the gas-phase oxidative addition RhCl(CO)2 + HF → RhHClF(CO)2 by ωB97X-D3(BJ) => F–H distance in the product (broken bond) 2.61 Å, Mayer bond order (MBO) of the cleaved F–H bond in the product 0.00, interatomic distance R(Rh-F) of the newly created bond in the product 1.92 Å, Mayer bond order between the newly bonded Rh and F atoms in the product 0.67, interatomic distance R(Rh-H) of the newly created bond in the product 1.49 Å, Mayer bond order between the newly bonded Rh and H atoms in the product 0.94